## ordered Ga₀.₆Al₀.₄As₀.₄Sb₀.₆ (Cm), neutral arsenic-site vacancy (V(As)), 30-atom supercell, elemental reference states
SevenNet-l3i5 (machine-learned potential) results
formation energy E_f: 2.52 eV

## SnTiZr₂N₄Cl₄ (Fmm2)
HSEsol results
theoretical width of the largest electronic gap close to EF: 2.296 eV
theoretical energy gap between occupied and unoccupied states: 2.296 eV

## InAlN2 (R-3m)
DFT (PBE) results
theoretical E_gap: 1.69 eV
observed: Al0.5In0.5N (alloy, wurtzite, P63mc): optical gap = 2.56 eV (film, sputtered on sapphire, degenerate n-type 10^20-10^21 cm-3, Burstein-Moss shifted)

## rutile stannic oxide (P4₂/mnm), (100) face, film 9.5 angstroms in thickness
DFT (PBEsol) results
electron affinity: 6.44 eV
observed: SnO2 (P42/mnm): electron affinity = 5 eV

## Sb₂SeTe₂ (R3m)
PET-OMat-S+D3(BJ) (machine-learned potential) results
formation energy per atom: -0.18 eV per atom

## ordered Ta₁.₅Nb₁.₅CN₂ (Cm), silicon substitutional on carbon (Si(C)) (next to 4 Nb and 2 Ta), 16.7% Si doping
DFT (PBEsol) results
density of electronic states g(E) within roughly 0.4 eV on either side of the Fermi level: 0.357 states/eV per atom

## Ti₃CN₂ (I4/mmm), (001) face, film 12.7 angstroms in thickness
RPBE results
density of electronic states g(E) within roughly 0.2 eV on either side of the Fermi level: 0.360 states/eV per atom

## Si₂CGe (P3m1), (112̄0) face, film 3.5 angstroms in thickness
DFT-LDA results
density of electronic states g(E) within roughly 0.2 eV on either side of the Fermi level: 0.111 states/eV per atom